- monoclinic Cs6HBr5 in C2/m, No. 12: r²SCAN+rVV10 mean Bader effective charge QB of Cs 0.82 e, mean Bader effective charge QB of H -0.78 e, mean Bader effective charge QB of Br -0.83 e
- monoclinic ScV2O6 in Cm, No. 8: r²SCAN+U mean Bader effective charge QB of Sc 2.15 e, mean Bader effective charge QB of V 2.28 e, mean Bader effective charge QB of O -1.12 e
- CaEuNCl in R3m: r2SCAN mean Bader effective charge QB of Ca 1.45 e, mean Bader effective charge QB of Eu 1.36 e, mean Bader effective charge QB of N -1.95 e, mean Bader effective charge QB of Cl -0.87 e
- hexagonal ScCuIn in P-6m2, No. 187: r2SCAN mean Bader effective charge QB of Sc 1.52 e, mean Bader effective charge QB of Cu -0.74 e, mean Bader effective charge QB of In -0.78 e
- RaZr(AsO4)2 in C2/m: r2SCAN mean Bader effective charge QB of Ra 1.75 e, mean Bader effective charge QB of Zr 2.78 e, mean Bader effective charge QB of As 2.86 e, mean Bader effective charge QB of O -1.28 e
- monoclinic Ti7Rh4Ir2B8 in Pm, No. 6: r2SCAN mean Bader effective charge QB of Ti 1.56 e, mean Bader effective charge QB of Rh -0.75 e, mean Bader effective charge QB of Ir -1.03 e, mean Bader effective charge QB of B -0.73 e
- C12H11NO3 in P-1: r²SCAN+rVV10 mean Bader effective charge QB of C 0.29 e, mean Bader effective charge QB of H 0.13 e, mean Bader effective charge QB of O -1.22 e, mean Bader effective charge QB of N -1.30 e
- monoclinic Li3CeY2Te6 in C2/m, No. 12: r²SCAN+rVV10 mean Bader effective charge QB of Li 0.91 e, mean Bader effective charge QB of Ce 1.69 e, mean Bader effective charge QB of Y 1.87 e, mean Bader effective charge QB of Te -1.36 e
- monoclinic KPuP2S7 in P21/c, No. 14: r2SCAN mean Bader effective charge QB of K 0.86 e, mean Bader effective charge QB of Pu 1.88 e, mean Bader effective charge QB of P 1.64 e, mean Bader effective charge QB of S -0.86 e
- triclinic C17H22O5S in P1, No. 1: r²SCAN+rVV10 mean Bader effective charge QB of C 0.28 e, mean Bader effective charge QB of H 0.06 e, mean Bader effective charge QB of O -1.18 e, mean Bader effective charge QB of S -0.03 e
- tetragonal ScFeSi in I4/mmm, No. 139: r2SCAN mean Bader effective charge QB of Sc 1.50 e, mean Bader effective charge QB of Fe -0.05 e, mean Bader effective charge QB of Si -1.44 e
- hexagonal Mg3Rh2PtZn3 in P-62m, No. 189: r2SCAN mean Bader effective charge QB of Mg 1.58 e, mean Bader effective charge QB of Rh -1.28 e, mean Bader effective charge QB of Pt -2.03 e, mean Bader effective charge QB of Zn -0.05 e
- Np2Mo3Si4 in P21/c: r2SCAN mean Bader effective charge QB of Np 1.17 e, mean Bader effective charge QB of Mo 0.26 e, mean Bader effective charge QB of Si -0.78 e
- orthorhombic ordered Sr2.5Ca0.5AlO4F in Fmm2, No. 42: r2SCAN mean Bader effective charge QB of Sr 1.60 e, mean Bader effective charge QB of Ca 1.60 e, mean Bader effective charge QB of Al 2.53 e, mean Bader effective charge QB of O -1.62 e, mean Bader effective charge QB of F -0.87 e
- orthorhombic Ba3Sr4Sn4 in Immm, No. 71: r2SCAN mean Bader effective charge QB of Ba 1.17 e, mean Bader effective charge QB of Sr 1.26 e, mean Bader effective charge QB of Sn -2.14 e
- tetragonal Cs2AgF6 in I4/mmm, No. 139: r2SCAN mean Bader effective charge QB of Cs 0.94 e, mean Bader effective charge QB of Ag 1.76 e, mean Bader effective charge QB of F -0.61 e
- Rb2CoRh2S4 in Fmmm: r2SCAN mean Bader effective charge QB of Rb 0.82 e, mean Bader effective charge QB of Co 0.68 e, mean Bader effective charge QB of Rh 0.26 e, mean Bader effective charge QB of S -0.71 e
- triclinic BiAuS2 in P1, No. 1: r²SCAN+rVV10 mean Bader effective charge QB of Bi 1.31 e, mean Bader effective charge QB of Au 0.09 e, mean Bader effective charge QB of S -0.70 e
- tetragonal La2Pd4GeP3 in P4mm, No. 99: r2SCAN mean Bader effective charge QB of La 1.62 e, mean Bader effective charge QB of Pd -0.33 e, mean Bader effective charge QB of Ge -0.06 e, mean Bader effective charge QB of P -0.62 e
- TbRu2P2 in I4/mmm: r2SCAN mean Bader effective charge QB of Tb 1.65 e, mean Bader effective charge QB of Ru -0.31 e, mean Bader effective charge QB of P -0.52 e
- Na2MnNpCl8 in P2/m: r²SCAN+U mean Bader effective charge QB of Na 0.89 e, mean Bader effective charge QB of Mn 1.47 e, mean Bader effective charge QB of Np 2.38 e, mean Bader effective charge QB of Cl -0.70 e
- tetragonal FeAuAl2 in P4/mmm, No. 123: r2SCAN mean Bader effective charge QB of Fe -0.76 e, mean Bader effective charge QB of Au -2.41 e, mean Bader effective charge QB of Al 1.58 e
- Y2AgAu3Zn4 in P-4m2: r2SCAN mean Bader effective charge QB of Y 1.81 e, mean Bader effective charge QB of Ag -0.31 e, mean Bader effective charge QB of Au -1.28 e, mean Bader effective charge QB of Zn 0.13 e
- monoclinic Hf2ZrNi2Pd2P4 in Pm, No. 6: r2SCAN mean Bader effective charge QB of Hf 1.79 e, mean Bader effective charge QB of Zr 1.68 e, mean Bader effective charge QB of Ni -0.13 e, mean Bader effective charge QB of Pd -0.40 e, mean Bader effective charge QB of P -1.05 e